r²SCAN run on Mg4ZnAl3Cr4S16 (P2/m), (010) surface finished: surface energy = 0.73 J/m²
r²SCAN run on alpha-quartz SiO2(01-11) surface finished: surface energy = 1.26 J/m²; vs experimental value: SiO2 (quartz, P3121): mean surface energy 0.78 J/m² (powder)
r²SCAN run on Ac2SnTe(1 0 1) surface (#141) finished: surface energy = 0.64 J/m²
r²SCAN run on LiMgPdAl(1 0 0) surface (#216) finished: surface energy = 1.22 J/m²
r²SCAN run on HfW2O8 (P213), (110) surface finished: surface energy = 0.71 J/m²
r²SCAN run on ZrFe2Si2(1 0 5) surface (#139), no spin finished: surface energy = 2.21 J/m²
r²SCAN run on Nd2Mn4Ir13(11-20) surface (#160) finished: surface energy = 2.08 J/m²
r²SCAN run on Pt6Si5(1 0 2) surface (#11) finished: surface energy = 1.65 J/m²
r2SCAN+rVV10 run on La3ScO(1 1 1) surface (#221) finished: surface energy = 1.17 J/m²
GGA-PBEsol run on Cd2GaBi5(3 1 -2) surface (#8) finished: surface energy = 0.38 J/m²
r²SCAN run on L12 MnNi3(1 0 0) surface (#221) finished: surface energy = 2.48 J/m²
r²SCAN run on Pd3PtAl3Si (R3), (01-12) surface finished: surface energy = 1.58 J/m²
r²SCAN run on MnRhGe(2 3 1) surface (#46) finished: surface energy = 1.45 J/m²
r²SCAN run on TmRuZn(2 1 1) surface (#74) finished: surface energy = 1.58 J/m²
r²SCAN run on RuSi15C16 (Cm), (021) surface finished: surface energy = 2.65 J/m²
r²SCAN run on Ca3UO6(01-12) surface (#148) finished: surface energy = 1.02 J/m²
r2SCAN+rVV10 run on Cu2ZnSiTe4 (I-4), (110) surface finished: surface energy = 0.56 J/m²
r2SCAN+U+rVV10 run on Fe10OF19(0 1 5) surface (#38) finished: surface energy = 0.89 J/m²
r2SCAN+rVV10 run on In3AsTe3(0 0 1) surface (#8) (remark: may be polar) finished: surface energy = 0.50 J/m²
r²SCAN run on ZnMnFe4O8 (F-43m), (100) surface (remark: may be polar) finished: surface energy = 1.24 J/m²
r²SCAN run on Mo3N2(10-14) surface (#166) finished: surface energy = 2.75 J/m²
r2SCAN+rVV10 run on Rb2KGdI6(1 1 1) surface (#5) (remark: perhaps lowered by a distortion) finished: surface energy = 0.18 J/m²
r²SCAN run on Ba5Sb2O2 (P4/mmm), (102) surface finished: surface energy = 0.49 J/m²
r2SCAN+rVV10 run on Y5Ge3C(10-12) surface (#193) finished: surface energy = 1.25 J/m²